Calculated properties

the Cd0.5Hg0.5Te/Cd0.9375Zn0.0625Te heterojunction, (001) orientation, at the in-plane lattice constant of CdTe was studied in HSE06 with spin–orbit coupling, where its conduction band offset (Cd0.9375Zn0.0625Te relative to Cd0.5Hg0.5Te) equals 0.603 eV, its valence band offset (Cd0.5Hg0.5Te relative to Cd0.9375Zn0.0625Te) equals 0.240 eV, its calculated bandgap of Cd0.5Hg0.5Te equals 0.425 eV and its calculated bandgap of Cd0.9375Zn0.0625Te equals 1.268 eV.
Fm-3m Co2MnSn(110) on Fd-3m ZnAl2O4(110) was studied in r2SCAN+rVV10 (remark: this method failed a lab check: work of separation), where its work of separation equals 1.45 J m-2.
orthorhombic Pd2B(010)/orthorhombic BaTiO3(010) was studied in r2SCAN+rVV10, where its shortest nearest-neighbor distance across the interface equals 1.35 Å and its interfacial dipole equals 0.97 eV.
the O-terminated diamond(100)/ZrGa2 interface was studied in r2SCAN with HSE06 band edges (remark: this method failed its lab check), where its n-type SBH equals 3.05 eV and its p-type SBH equals 2.25 eV.
tetragonal Nb3B2(110)/stannite Ag2ZnSnS4(103) was studied in r2SCAN+rVV10 (remark: this method failed a lab check: work of separation), where its work of separation equals 3.40 J m-2.
Al in place of Si at the interface of MoSi2(110) on Si(111) (1.95×10¹⁴ per cm²) was studied in HSE (remark: an idealized interface; the same calculation in r2SCAN failed its lab check), where its ΔφBn, doped minus clean interface equals 0.24 eV.
Within HSE, As in place of Si at the interface of PdSi(001) on Si(111) (1.3×10¹⁴ per cm²) (remark: the reference site may not be converged; an idealized interface; the same calculation in r2SCAN failed its lab check) is found to have an E_seg (from bulk Si) of -0.64 eV, an interface segregation energy with respect to a bulk-like site in PdSi of -0.72 eV and an impurity energy in bulk PdSi relative to bulk silicon of 0.08 eV.
Within r2SCAN+rVV10, Fm-3m LaSb(100) on P212121 GeF2(011) is found to have a shortest nearest-neighbor distance across the interface of 2.40 Å and an interfacial dipole of -0.81 eV.
crystalline CuNi on amorphous ZrO2 with 4.5 O/nm² between them was studied in r²SCAN (remark: a learned potential made the glass), where its work function of the separated electrode equals 6.170 eV and its work of separation W_sep without relaxation equals 2.383 J m-2.
Within r2SCAN+rVV10 with HSE06 band edges, hexagonal WS2(0001) covered by cubic BaF2(111) is found to have a valence band offset (BaF2 relative to WS2) of -3.95 eV and a conduction band offset (BaF2 relative to WS2) of 3.38 eV.
Within r2SCAN with HSE06 band edges, the Si(111)/Er3Si5 interface, with Te segregated at the interface (remark: this method failed its lab check; 4f levels left out) is found to have an n-type SBH of 0.13 eV and a p-type SBH of 0.99 eV.
Within r²SCAN, the CdZnTe2(001)/PdSn4 interface is found to have a specific interface energy γi of 0.39 J m-2.
bcc Cs(110) on cubic LaAlO3(110) was studied in r2SCAN+rVV10 with HSE06 band edges (remark: this method failed a lab check: a barrier's change between two metals on one substrate), where its n-type SBH equals 0.22 eV and its p-type SBH equals 4.65 eV.
MoSSe (2L) was studied in r2SCAN+rVV10, where its normal stiffness per unit area equals 73.0 GPa/nm, its interlayer shear force constant per unit area equals 23.8 GPa/nm and its vertical distance between the layers' facing surface atoms equals 3.182 Å.
Within HSE06 with spin–orbit coupling, In0.375Al0.625P0.1875Sb0.8125/Al0.5625Ga0.4375Sb on GaSb(001) is found to have a conduction band offset (Al0.5625Ga0.4375Sb relative to In0.375Al0.625P0.1875Sb0.8125) of 0.010 eV, a valence band offset (In0.375Al0.625P0.1875Sb0.8125 relative to Al0.5625Ga0.4375Sb) of -0.105 eV, a calculated bandgap of In0.375Al0.625P0.1875Sb0.8125 of 1.327 eV and a calculated bandgap of Al0.5625Ga0.4375Sb of 1.232 eV.
the Ge(111)/HfNi2Si2 interface was studied in r²SCAN, where its specific interface energy γi equals 1.11 J m-2.
Within r2SCAN+rVV10, hcp Lu(10-11)/tetragonal SnO2(110) (remark: this method failed a lab check: work of separation) is found to have a work of separation of 5.01 J m-2.
Within r2SCAN+rVV10 with dielectric-dependent hybrid r2SCAN band edges, tetragonal CdSnP2(100) covered by chalcopyrite MgGeP2(001) (remark: not checked against measurements) is found to have a valence band offset (MgGeP2 relative to CdSnP2) of -0.38 eV and a conduction band offset (MgGeP2 relative to CdSnP2) of 0.60 eV.
Within r2SCAN+rVV10, the TiAl(101)/monoclinic tungsten trioxide-type WO3(001) interface (remark: this method failed its lab check) is found to have a work of separation of 2.37 J m-2, an adhesion work (no more than twice the surface energy of the metal) of 2.37 J m-2 and a Young contact angle θY of 81 degrees.
Co(0001) on LaGaO3(120) (orthorhombic perovskite structure) was studied in r2SCAN+rVV10 (remark: the interface didn't stay intact; this method failed a lab check: a work of adhesion's change between two substrates), where its work of separation equals 1.46 J m-2, its adhesion work (no more than twice the surface energy of the metal) equals 1.46 J m-2 and its Young contact angle θY equals 115 degrees.
Within HSE, P_Si substitutional impurity at the TiSi(010)∥Si(110) interface (1.59×10¹⁴ per cm²) (remark: the contact is strongly strained; an idealized interface; the same calculation in r2SCAN failed its lab check) is found to have an E_seg (from bulk Si) of -1.14 eV, an interface segregation energy with respect to a bulk-like site in TiSi of -0.12 eV and an impurity energy in bulk TiSi relative to bulk silicon of -1.02 eV.
Within a dielectric-dependent hybrid with spin–orbit coupling, the KNbO3/Pb0.5Sr0.5TiO3 heterojunction, (001) orientation, at the in-plane lattice constant of KTaO3 is found to have a valence band offset (KNbO3 relative to Pb0.5Sr0.5TiO3) of -0.869 eV, a calculated bandgap of KNbO3 of 2.902 eV and a calculated bandgap of Pb0.5Sr0.5TiO3 of 2.618 eV.
Within r2SCAN+rVV10 with HSE06 band edges, tetragonal InBi(001) on orthorhombic TiP2S6(110) (remark: this method failed a lab check: a barrier's change between two metals on one substrate) is found to have an n-type SBH of 0.57 eV and a p-type SBH of 1.75 eV.
a Nd2Si2O7/GaN gate stack was studied in dielectric-dependent PBE0 (remark: a learned potential made the glass; 4f levels left out), where its calculated insulator band gap equals 6.689 eV.